Calculated properties

Pd(111) on top of tetragonal zirconia-type ZrO<sub>2</sub>(001) by r2SCAN+rVV10 (remark: this method failed a lab check: a work of adhesion's change between two substrates) => W<sub>sep</sub> 1.22 J/m2, adhesion work (no more than twice the surface energy of the metal) 1.22 J/m2, angle of contact 111 °
Fm-3m LiF(100)/R-3m Cs<sub>2</sub>O(0001) by r2SCAN+rVV10 => W<sub>sep</sub> 0.174 J/m2, shortest interatomic distance across the interface 3.21 angstrom, interfacial dipole energy -0.301 eV
Im-3m Fe(100) on Fm-3m CaS(100) by r2SCAN+rVV10 (remark: this method failed a lab check: work of separation) => W<sub>sep</sub> 0.733 J/m2
P4<sub>2</sub>/mnm MgF<sub>2</sub>(100)/R3c LiTaO<sub>3</sub>(11-20) by r2SCAN+rVV10 => W<sub>sep</sub> 2.24 J/m2, shortest interatomic distance across the interface 1.83 angstrom, interfacial dipole energy 0.592 eV
Fm-3m BaF<sub>2</sub>(110)/I-42d MgSiAs<sub>2</sub>(100), lattice match 2 by r2SCAN+rVV10 => W<sub>sep</sub> 0.895 J/m2, shortest interatomic distance across the interface 1.72 angstrom, interfacial dipole energy -2.76 eV
Fm-3m CsF(100)/Fm-3m MgO(100) by r2SCAN+rVV10 => W<sub>sep</sub> 0.462 J/m2, shortest interatomic distance across the interface 2.23 angstrom, interfacial dipole energy -2.51 eV
Fm-3m RbF(100)/R-3m Ca<sub>2</sub>AsI(10-14) by r2SCAN+rVV10 => W<sub>sep</sub> 0.421 J/m2, shortest interatomic distance across the interface 2.21 angstrom, interfacial dipole energy -2.22 eV
F-43m TbNiSb(100)/I4/mmm Ba<sub>2</sub>ZrO<sub>4</sub>(001) by r2SCAN+rVV10 => W<sub>sep</sub> 0.947 J/m2, shortest interatomic distance across the interface 1.87 angstrom, interfacial dipole energy 2.61 eV
Fm-3m NaCl(110) on Cc Cu2GeSe3(010) by r2SCAN+rVV10 => W<sub>sep</sub> 0.512 J/m2, shortest interatomic distance across the interface 2.52 angstrom, interfacial dipole energy -1.23 eV
Cmcm BaPd(010)/Fm-3m LiF(100) by r2SCAN+rVV10 (remark: this method failed a lab check: work of separation) => W<sub>sep</sub> 0.271 J/m2
Fm-3m SrF<sub>2</sub>(111)/R-3m CdCN<sub>2</sub>(01-12) by r2SCAN+rVV10 => W<sub>sep</sub> 0.620 J/m2, shortest interatomic distance across the interface 2.30 angstrom, interfacial dipole energy -0.294 eV
P4<sub>2</sub>/mnm RuO<sub>2</sub>(100)/Im-3m Ta(110), lattice match 3 by r2SCAN+rVV10 => W<sub>sep</sub> 5.74 J/m2, shortest interatomic distance across the interface 1.97 angstrom, contact potential difference Φ(RuO<sub>2</sub>) − Φ(Ta) 0.841 eV
P6<sub>3</sub>/mmc NbSe<sub>2</sub>(0001)/Fddd TiGe<sub>2</sub>(111) by r2SCAN+rVV10 => W<sub>sep</sub> 0.628 J/m2, shortest interatomic distance across the interface 2.56 angstrom, contact potential difference Φ(NbSe<sub>2</sub>) − Φ(TiGe<sub>2</sub>) 1.31 eV
Fm-3m Ag(100) on 4H SiC(10-10) by r2SCAN+rVV10 (remark: this method failed a lab check: work of separation) => W<sub>sep</sub> 2.11 J/m2
P-3m1 SnSe<sub>2</sub>(0001)/I4<sub>1</sub>/amd ScPO<sub>4</sub>(100) by r2SCAN+rVV10 => W<sub>sep</sub> 0.274 J/m2, shortest interatomic distance across the interface 3.12 angstrom, interfacial dipole energy 0.0355 eV
Fm-3m LiF(100) on I4/mmm Bi2O2Se(112) by r2SCAN+rVV10 => W<sub>sep</sub> 0.307 J/m2, shortest interatomic distance across the interface 2.66 angstrom, interfacial dipole energy -0.419 eV
Pmc2<sub>1</sub> InGaN<sub>2</sub>(010) [wurtzite (10-10)]/Fm-3m TmN(100) by r2SCAN+rVV10 => W<sub>sep</sub> 1.44 J/m2, shortest interatomic distance across the interface 2.03 angstrom, interfacial dipole energy 1.39 eV
P6<sub>3</sub>/mmc PdTe(10-10)/Pm-3m BaZrO<sub>3</sub>(100), lattice match 2 by r2SCAN+rVV10 (remark: this method failed a lab check: work of separation) => W<sub>sep</sub> 0.604 J/m2
Fm-3m CdF<sub>2</sub>(110)/Pa-3 SrN<sub>2</sub>O<sub>6</sub>(110) by r2SCAN+rVV10 => W<sub>sep</sub> 0.641 J/m2, shortest interatomic distance across the interface 2.28 angstrom, interfacial dipole energy -0.693 eV
P2<sub>1</sub>/c As<sub>2</sub>S<sub>3</sub>(010)/I4<sub>1</sub>/amd NbBO<sub>4</sub>(110) by r2SCAN+rVV10 => W<sub>sep</sub> 0.277 J/m2, shortest interatomic distance across the interface 2.92 angstrom, interfacial dipole energy 0.0266 eV
I-42d CdSiAs<sub>2</sub>(110)/P4/nmm LaSF(001) by r2SCAN+rVV10 => W<sub>sep</sub> 0.560 J/m2, shortest interatomic distance across the interface 2.30 angstrom, interfacial dipole energy 0.344 eV
R-3c AlF<sub>3</sub>(01-12)/Pca2<sub>1</sub> ZrO<sub>2</sub>(110) by r2SCAN+rVV10 => W<sub>sep</sub> 1.13 J/m2, shortest interatomic distance across the interface 1.77 angstrom, interfacial dipole energy 1.99 eV
P6<sub>3</sub>mc MgTe(10-10)/P2<sub>1</sub>/m PbTi<sub>3</sub>O<sub>7</sub>(101) by r2SCAN+rVV10 => W<sub>sep</sub> 0.538 J/m2, shortest interatomic distance across the interface 1.93 angstrom, interfacial dipole energy 1.08 eV
P63/mmc Mg(10-10) on P63mc GaN(10-10) by r2SCAN+rVV10 (remark: this method failed a lab check: work of separation) => W<sub>sep</sub> 2.20 J/m2
P-3m1 Mg3Sb2(10-11) on R-3m GaGeTe(0001) by r2SCAN+rVV10 => W<sub>sep</sub> 0.265 J/m2, shortest interatomic distance across the interface 3.18 angstrom, interfacial dipole energy -0.0462 eV
Fd-3m Si(100)/P2<sub>1</sub>/c SrNb<sub>2</sub>O<sub>6</sub>(010), lattice match 2 by r2SCAN+rVV10 => W<sub>sep</sub> 1.58 J/m2, shortest interatomic distance across the interface 1.67 angstrom, interfacial dipole energy 0.985 eV
P6<sub>3</sub>mc ZnO(11-20)/F-43m ZnS(100) by r2SCAN+rVV10 => W<sub>sep</sub> 1.41 J/m2, shortest interatomic distance across the interface 1.92 angstrom, interfacial dipole energy 0.408 eV
P4<sub>2</sub>/mnm Ti<sub>2</sub>N(210)/P6<sub>3</sub>mc AlN(0001)A, lattice match 2 by r2SCAN+rVV10 (remark: this method failed a lab check: work of separation) => W<sub>sep</sub> 3.93 J/m2
Fm-3m CaO(100)/Pnma GeSe(100) by r2SCAN+rVV10 => W<sub>sep</sub> 0.548 J/m2, shortest interatomic distance across the interface 1.90 angstrom, interfacial dipole energy -1.61 eV
P-1 Mg2V2O7(001) on Fm-3m PbSe(110) by r2SCAN+rVV10 => W<sub>sep</sub> 0.356 J/m2, shortest interatomic distance across the interface 2.62 angstrom, interfacial dipole energy 0.0821 eV
Pm-3m CuAu<sub>3</sub>(110)/F-43m ZnSe(110) by r2SCAN+rVV10 (remark: this method failed a lab check: work of separation) => W<sub>sep</sub> 1.18 J/m2
Fm-3m Pd(110)/Pnma Pt<sub>2</sub>Ge<sub>3</sub>(100) by r2SCAN+rVV10 => W<sub>sep</sub> 3.74 J/m2, shortest interatomic distance across the interface 2.33 angstrom, contact potential difference Φ(Pd) − Φ(Pt<sub>2</sub>Ge<sub>3</sub>) 0.0587 eV